Simulation summary

We ran HSE06 on a (100)-oriented surface of CaPd2Zn2 (I4/mmm) (film 8.2 angstroms in thickness) (remark: doubtful: it includes the strain energy of another functional's geometry) and found that its surface energy σ is 1.00 J/m^2.

When a (001)-oriented surface of Ni2AuCu8 (C2/m) (film 11.0 angstroms in thickness) is calculated with HSE06 (remark: doubtful: it includes the strain energy of another functional's geometry), the surface energy σ is 1.87 J/m^2.

We ran vdW-DF-cx on a (001)-oriented surface of Zr2CoGe (P21/m) (film 20.6 angstroms in thickness) (remark: doubtful: it includes the strain energy of another functional's geometry) and found that its surface energy σ is 2.08 J/m^2.

When a (010)-oriented surface of Ca3Zn2As4 (C2/m) (film 6.2 angstroms in thickness) is calculated with SevenNet-l3i5 (machine-learned potential), the surface energy σ is 0.67 J/m^2.

When a (010)-oriented surface of Sr3In4Ge2 (C2/m) (film 6.9 angstroms in thickness) is calculated with PET-OMAD-S (machine-learned potential), the surface energy σ is 0.70 J/m^2.

When a (10-10)-oriented surface of TiNbSi (P-62m) (film 5.9 angstroms in thickness) is calculated with r2SCAN+D3(BJ), the surface energy σ is 3.10 J/m^2.

We ran r2SCAN on a (001)-oriented surface of LiYF4 (I41/a) (film 10.7 angstroms in thickness) and found that its surface energy σ is 0.83 J/m^2.

When the (100) surface of Au4GaSnSb2 (I4/mmm) (8.4 Å film) is calculated with r2SCAN, the surface energy σ is 0.41 J/m^2.

When a (11-20)-oriented surface of B4P2AsSb (R3m) (film 6.7 angstroms in thickness) is calculated with vdW-DF2 (remark: doubtful: it includes the strain energy of another functional's geometry), the surface energy σ is 0.98 J/m^2.

When a (100)-oriented surface of Ti2NbC2N (I4mm) (film 9.2 angstroms in thickness) is calculated with r2SCAN+rVV10, the surface energy σ is 3.60 J/m^2.

When the (100) surface of In3Al2PAs4 (Imm2) (6.2 Å film) is calculated with LDA (remark: doubtful: it includes the strain energy of another functional's geometry), the surface energy σ is 0.81 J/m^2.

When a (10-10)-oriented surface of PtAs (P63/mmc) (film 6.7 angstroms in thickness) is calculated with HISS (remark: doubtful: it includes the strain energy of another functional's geometry), the surface energy σ is 0.63 J/m^2.

We ran SevenNet-l3i5 (machine-learned potential) on the (010) surface of GeSiC (Cm) (9.9 Å film) and found that its surface energy σ is 0.77 J/m^2.

When a (100)-oriented surface of Fe2Co2Ni (I4mm) (film 3.7 angstroms in thickness) is calculated with CHGNet 0.3.0 (machine-learned potential), the surface energy σ is 1.80 J/m^2.

We ran HSE03+SOC on a (100)-oriented surface of NiSbAs (Pmn21) (film 9.3 angstroms in thickness) (remark: doubtful: it includes the strain energy of another functional's geometry) and found that its surface energy σ is 0.99 J/m^2.

When the (001) surface of HfZr2 (Cmcm) (12.7 Å film) is calculated with PBEsol, the surface energy σ is 1.79 J/m^2.